Computed values

According to HSEsol, the Hg$_\text{B}$ defect in GaB$_{2}$Al$_{3}$N$_{6}$ (space group P31m) (doped with 25% mercury) has a calculated width of the largest electronic gap close to E$_{F}$ of 2.780 eV, a calculated energy of the lowest unoccupied state relative to the highest occupied state of 0.000 eV, a net μ$_{spin}$ per cell of 1 μ_B and a highest spin moment of any atom of 0.215 μ_B.
At the DFT (LDA) level, Sn-site vanadium (site 1 of 3) in Sn$_{3}$Ge$_{2}$SiN$_{8}$ (space group Pm) (doped with 16.7% vanadium) shows a calculated width of the largest electronic gap close to E$_{F}$ of 1.199 eV and a calculated energy of the lowest unoccupied state relative to the highest occupied state of 0.000 eV.
According to RPBE, the B$_\text{Ge}$ defect in ilmenite-type ZnGeO$_{3}$ (doped with 25% boron) has a calculated width of the largest electronic gap close to E$_{F}$ of 2.063 eV and a calculated energy of the lowest unoccupied state relative to the highest occupied state of 0.000 eV.
According to HSE06+D3(BJ), Al substituting for Ge (site 2 of 3) in Ge3Si3N8 (space group Pm) (1 in 6) (remark: doubtful: the k-mesh, or the interpolation on it, may be too coarse) has a calculated width of the largest electronic gap close to E$_{F}$ of 3.832 eV, a net μ$_{spin}$ per cell of 1 μ_B and a highest spin moment of any atom of 0.205 μ_B.
At the PBE0@PBE level, GeSiO$_{4}$ (space group Cmmm) shows a calculated width of the largest electronic gap close to E$_{F}$ of 5.405 eV and a calculated energy of the lowest unoccupied state relative to the highest occupied state of 5.405 eV.
According to AM05, a neutral O interstitial in MgCdZn2O4 (space group Pm) (32-atom cell) has a calculated width of the largest electronic gap close to E$_{F}$ of 0.915 eV and a calculated energy of the lowest unoccupied state relative to the highest occupied state of 0.915 eV.
According to DFT-PBE, the neutral v$_\text{O}$ defect (next to 1 Nb and 1 Ta) in tantalum niobium oxide (TaNbO$_{5}$) (space group Pm) (28-atom supercell, +2.4% in-plane biaxial strain, (001)-oriented in the ordered crystal's frame) has a calculated width of the largest electronic gap close to E$_{F}$ of 1.371 eV and a calculated energy of the lowest unoccupied state relative to the highest occupied state of 0.087 eV.
According to DFT-HSE06, lead tin telluride (PbSn$_{4}$Te$_{5}$) (space group I4/mmm) has a calculated width of the largest electronic gap close to E$_{F}$ of 0.337 eV and a calculated energy of the lowest unoccupied state relative to the highest occupied state of 0.337 eV.